DFT results

When [MoOF(OH)₂(H₂O)₂] in water (distorted Oh, 2S+1 = 2) is calculated with ωB97M-V/SMD//B3LYP-D4 with no outer waters, the IAO net charge q(Mo) is 1.83 e, the partial charge of the coordinated fluorine atom in the intrinsic atomic orbital basis is -0.63 e, the mean q_IAO per OH ligand is -0.46 e, the average net charge per water ligand from IAO population analysis is 0.14 e, the IAO charge q(O) of the oxo group is -0.58 e and the intrinsic atomic orbital (IAO) charge of the most positive hydrogen is 0.444 e.

When the gas-phase dissociative electron attachment e⁻ + TiCl4(NCMe) → TiCl3(NCMe)⁻ + Cl (NCMe: acetonitrile) is calculated with r2SCAN-D4//ωB97X-D3(BJ) (remark: not checked against measurements), the thermochemical threshold at 0 K is 1.91 eV.

When polar orthorhombic (Pca21) HfO₂ (biaxially strained (+3%) (001) film, monodomain state, direction 1 the long axis and direction 3 the polar axis, with P measured from fluorite) is calculated with GGA-PBEsol (remark: not checked against measurements), the e33 is -2.41 C/m2, the e31 is -3.92 C/m2, the e32 is -2.13 C/m2, the e15 is -0.81 C/m2 and the e24 is 0.32 C/m2.

We ran ωB97M(2)//PBE0-D3(BJ) on the gas-phase reaction Ti(C5Me5)(OMe)3 + H2O → Ti(C5Me5)(OH)(OMe)2 + MeOH (remark: not checked against measurements) and found that its ΔrH(298 K) is 11.4 kJ mol⁻¹.

When Li in an interstitial position in polar orthorhombic ZrO₂ is calculated with DD-RSH-CAM (remark: the carriers may be the host's own; a lower state may be missing; this method missed its lab check on levels), the zero-phonon line (ZPL) for hole capture at q = 0 is 5.63 eV, the Franck-Condon shift dFC for capture of a hole by a center of charge 0 is 1.08 eV, the mean phonon energy Eph for capture of a hole by the 0 charge state is 64 meV, the lower bound on the Huang–Rhys factor S for hole capture in charge state 0 is 17.0, the classical energy barrier for hole capture by multiphonon emission at charge 0 is 4.80 eV and the emission peak energy for radiative hole capture in charge state 0 is 4.55 eV.

When the gas-phase dissociative electron attachment e⁻ + SnCl3(NEtMe) → SnCl2(NEtMe) + Cl⁻ is calculated with PBE0-D3(BJ)//ωB97X-D3(BJ) (remark: not checked against measurements), the thermochemical threshold at 0 K is -0.32 eV.

We ran r2SCAN+rVV10 on the band of the Si-H stretch of SiH bonded to three Si (3 modes per cell) at the reacting site before the step SiHCl3(g) → SiCl3* + H* (at two bonded surface atoms (bare Si and bare Si)) on Si(110) with adsorbed H covering the rest of the surface (simulation cell of 1.3 nm²) and found that its intensity-weighted mean harmonic frequency is 2137 cm^-1, its 0→1 transition wavenumber (Morse oscillator estimate) is 2057 cm^-1 and its harmonic wavenumber after deuteration (H → D) is 1537 cm^-1.

When polar orthorhombic (Pca21) HfO₂ with Al on 12.5% of the cation sites and F on 6.25% of the anion sites (fully relaxed, single Hf₂₈Al₄O₆₀F₄ SQS) is calculated with r2SCAN+rVV10 (remark: a more distorted form of the stress-free polar phase is lower), the volume/cation is 32.83 Å3 and the average anion off-centring along the polar direction, relative to the fluorite sites is 0.233 Å.

When Zn-Hf co-doped wurtzite AlN with 16.7% Zn and 16.7% Hf on the cation sites ((0001) film, εxx = εyy = -3%, single SQS cell (Al₃₂Zn₈Hf₈N₄₈)) is calculated with DFT-LDA (remark: the same calculation in r2SCAN+rVV10 missed its lab check), the thickness coupling coefficient kt² is 6.6 %.

When the conversion of adsorbed ethylcyclopentadiene to surface-bound ethylcyclopentadienyl and atomic hydrogen on Co(0001) (EtCpH: 1-ethylcyclopentadiene) is calculated with r2SCAN+rVV10//rev-vdW-DF2 (remark: not checked against measurements), the reaction energy at infinite separation of the adsorbed species is -0.59 eV.

When the gas-phase reaction Al(CH3)3 + Si(OH)(NH2)3 → Al(OSi(NH2)3)(CH3)2 + CH4 (second reactant: a molecular model of a silanol on nitride; surface modeled: silicon nitride) is calculated with transition-state theory with Eckart tunneling on PW6B95-D3(BJ)//ωB97X-D3(BJ) (remark: not checked against measurements; overstated, as the saddle lies below the reactants), the log₁₀[k∞(100 °C)/(cm³ molec⁻¹ s⁻¹)] is -11.4, the log₁₀[k∞(200 °C)/(cm³ molec⁻¹ s⁻¹)] is -12.2, the log₁₀[k∞(300 °C)/(cm³ molec⁻¹ s⁻¹)] is -12.8 and the log₁₀[k∞(400 °C)/(cm³ molec⁻¹ s⁻¹)] is -13.1.

We ran harmonic transition-state theory on optB88-vdW//rev-vdW-DF2 on the elementary step CH₃CH₂C(O)CHCHCHCHCH* + O* → CH₃CH₂C(O)CHCHCCHCH* + OH* on Mo(110) (remark: the same calculation in rev-vdW-DF2 missed its lab check on barriers) and found that its base-10 logarithm of the per-site forward rate constant in s⁻¹ at 200 °C and unit coverages is -1.3, its base-10 logarithm of the per-site forward rate constant in s⁻¹ at 300 °C and unit coverages is 1.2, its base-10 logarithm of the per-site forward rate constant in s⁻¹ at 400 °C and unit coverages is 3.0 and its log10 of the reverse reaction rate per site in s⁻¹ at unit coverages and 300 °C is 6.6.